Computed values

1. Nd<sub>2</sub>RuC<sub>4</sub> in Ibam, orthorhombic: r2SCAN meta-GGA formation energy per atom -0.30 eV atom⁻¹
2. GdBi in P4/mmm, tetragonal: r2SCAN meta-GGA formation energy per atom -0.77 eV atom⁻¹
3. La<sub>3</sub>PTe<sub>2</sub> in C2/m, monoclinic: r2SCAN meta-GGA formation energy per atom -1.89 eV atom⁻¹
4. Bi<sub>5</sub>Zr<sub>2</sub>O<sub>12</sub> in C2/m, monoclinic: r2SCAN meta-GGA formation energy per atom -1.94 eV atom⁻¹
5. ordered Hg<sub>0.8</sub>Zn<sub>0.2</sub>Se in R3m, rhombohedral: r2SCAN meta-GGA formation energy per atom -0.35 eV atom⁻¹
6. La<sub>5</sub>SbTe<sub>3</sub>I in I4mm, tetragonal: r²SCAN+rVV10 formation energy per atom -1.66 eV atom⁻¹
7. HgAuSeF in Pmma, orthorhombic: r2SCAN meta-GGA formation energy per atom -0.57 eV atom⁻¹
8. Sn<sub>2</sub>Se<sub>3</sub> in P-3m1, trigonal: optB86b-vdW formation energy per atom -0.39 eV atom⁻¹
9. La<sub>4</sub>Mn<sub>3</sub>RuSi<sub>4</sub> in P-4m2, tetragonal: r²SCAN+rVV10 formation energy per atom -0.65 eV atom⁻¹
10. CuZn<sub>2</sub>AlTe<sub>4</sub> in I-42m, tetragonal: r2SCAN meta-GGA formation energy per atom -0.50 eV atom⁻¹
11. Ag<sub>3</sub>GeO<sub>4</sub> in P-1, triclinic: r2SCAN meta-GGA formation energy per atom -0.72 eV atom⁻¹
12. Ca2ZnGe3 in P63/mmc: r2SCAN meta-GGA formation energy per atom -0.58 eV atom⁻¹
13. Ta<sub>3</sub>Sb in Pm-3n, cubic: r2SCAN meta-GGA formation energy per atom -0.16 eV atom⁻¹
14. CuCrTeO<sub>6</sub> in P4<sub>2</sub>nm, tetragonal: r²SCAN+U formation energy per atom -1.39 eV atom⁻¹
15. Ni<sub>3</sub>Sn<sub>2</sub> in Pnma, orthorhombic: r2SCAN meta-GGA formation energy per atom -0.21 eV atom⁻¹ [lab value: Ni3Sn2 (phase not stated): formation enthalpy = -155 kJ/mol (293 K)]
16. ordered Hg<sub>0.25</sub>Zn<sub>0.75</sub>O in Pmn2<sub>1</sub>, orthorhombic: r²SCANh formation energy per atom -1.29 eV atom⁻¹
17. Li4Zn3Ga in P-4m2: r2SCAN meta-GGA formation energy per atom -0.27 eV atom⁻¹
18. Pr2ZnBi4 in P-4m2: r2SCAN meta-GGA formation energy per atom -0.69 eV atom⁻¹
19. PtSnSe in P2<sub>1</sub>3, cubic: vdW-DF3-opt2 formation energy per atom -0.57 eV atom⁻¹
20. Mg<sub>3</sub>SeS<sub>2</sub> in P-3m1, trigonal: PBE0 formation energy per atom -1.53 eV atom⁻¹
21. ordered GaSb<sub>0.75</sub>As<sub>0.25</sub> in P-43m, cubic: r²SCAN+rVV10 formation energy per atom -0.24 eV atom⁻¹
22. Sn2MoO6 in Cmmm: HSE06 hybrid DFT formation energy per atom -1.72 eV atom⁻¹
23. half-Heusler NbCoSb: r2SCAN meta-GGA formation energy per atom -0.19 eV atom⁻¹
24. NiMnIn<sub>2</sub>O<sub>6</sub> in P2<sub>1</sub>/c, monoclinic: r²SCAN+U formation energy per atom -1.75 eV atom⁻¹